Simulation summary

rhombohedral NaLi<sub>6</sub>Sc (R-3m); optB86b-vdW; density of states within about 0.4 eV of the Fermi energy: 0.832 states/eV per atom
monoclinic Ge<sub>2</sub>SiN<sub>4</sub> (010) (P2<sub>1</sub>/m), 7.5 Å film; LDA; theoretical band-gap energy: 0.95 eV
wurtzite GaN (P6<sub>3</sub>mc), C substituting for N (C<sub>N</sub>), 1 in 18; GGA-PBEsol; a-axis length: 3.183 Å; c-axis lattice parameter: 5.209 Å; average distance from the impurity site to the 4 nearest atoms: 1.952 Å; volumetric strain based on volume per atom: 0.603 %
triclinic SnSi<sub>2</sub>GeO<sub>8</sub> (P1); rigid-ion Morse (force field); compression modulus: 3 GPa
rhombohedral InSbSeTe<sub>2</sub> (R3m), free-standing 2D crystal, 1 layer; HSE; ionization potential (IP): 5.80 eV
tetragonal HfW<sub>2</sub>CrN<sub>2</sub> (P4mm); LDA; single-crystal elastic constant C33: 552.6 GPa; single-crystal elastic constant C44: 139.3 GPa; Poisson's ratio (Hill): 0.284; longitudinal wave velocity of the polycrystalline aggregate: 6.085 km s⁻¹; isotropic aggregate V<sub>S</sub>: 3.343 km s⁻¹; θ<sub>D</sub> from elastic constants: 492.2 K
diamond cubic Si (Fd-3m), neutral Si vacancy, 32-atom cell; GGA-PBE; mean radial displacement of the defect's first coordination shell (positive outward): -0.104 Å; maximum host-atom displacement Δr<sub>max</sub>: 0.104 Å
L12 MnNi<sub>3</sub> (Pm-3m); GGA-PBEsol; density of states within about 0.4 eV of the Fermi energy: 1.061 states/eV per atom; spin polarization near the Fermi level: 3.94 %; largest local spin magnetic moment μ<sub>spin</sub>: 3.119 μB [observed: ordered moment = 3.2 μB (for Mn, ordered alloy)]